DFT results

| crystal | symmetry | system | method | remark | Seebeck coefficient at 900 K (doping 1e+18 per cm³) [μV/K] | Seebeck coefficient at 900 K (doping 1e+19 per cm³) [μV/K] | Seebeck coefficient at 900 K (doping 1e+20 per cm³) [μV/K] | Seebeck coefficient at 900 K (doping 1e+21 per cm³) [μV/K] |
|---|---|---|---|---|---|---|---|---|
| Sr3MgSb2O9 | P-3m1 | holes | HSE06 + spin-orbit coupling | - | 828 | 630 | 431 | 235 |
| hexagonal beta-cuprous thiocyanate | - | n-type carriers | r²SCAN + spin-orbit coupling | - | -764 | -565 | -367 | -174 |
| Ba4Nb2TeO12 | R3m | n-type carriers | HSE06 + spin-orbit coupling | - | -787 | -588 | -391 | -199 |
| Pd3Bi2S2 | I213 | holes | r²SCAN + spin-orbit coupling | The undoped crystal's own electrons and holes change the coefficient by 10 μV/K or more up to 10²¹ per cm³ at 300 K, up to 10²¹ at 600 K and up to 10²¹ at 900 K, and the second set's often at heavier doping and lower temperature too. Those values, of which some even have their sign reversed, hang on the overlap, and on giving electrons and holes the same relaxation time. r2SCAN can close a real gap | -5 | -5 | -4 | -2 |
| In2Te3 | I41md | electrons | HSE06 + spin-orbit coupling | - | -660 | -462 | -268 | -95 |
| Y3Cu3Sb4 | I-43d | electrons | r²SCAN + spin-orbit coupling | The undoped crystal's own electrons and holes change the coefficient by 10 μV/K or more up to 10¹⁹ per cm³ at 600 K and up to 10¹⁹ at 900 K, and the second set's often at heavier doping and lower temperature too. Those values hang on the gap, and on giving electrons and holes the same relaxation time. r2SCAN usually makes a gap too narrow. HSE06 gives these bands a gap of 0.51 eV | -104 | -164 | -169 | -80 |
| Ag2PtF6 | R-3 | n-type carriers | r²SCAN + spin-orbit coupling | The electrons are so heavy that they may hop rather than move in bands, which the calculation assumes | -846 | -648 | -449 | -249 |
| lithium hexahydridoplatinate(IV) | Fm-3m | n-type carriers | r²SCAN + spin-orbit coupling | - | -617 | -419 | -227 | -76 |
| Ag2HgSiSe4 | I-42m | holes | HSE06 + spin-orbit coupling | - | 583 | 539 | 344 | 163 |
| GeOSe | P2_1/c | holes | HSE06 + spin-orbit coupling | - | 770 | 572 | 374 | 181 |
| Li10B14O25Cl2 | F23 | holes | r²SCAN + spin-orbit coupling | The holes are so heavy that they may hop rather than move in bands, which the calculation assumes | 897 | 698 | 500 | 301 |
| orthorhombic MgSiN2 | Pna21 | holes | HSE06 + spin-orbit coupling | - | 783 | 585 | 387 | 196 |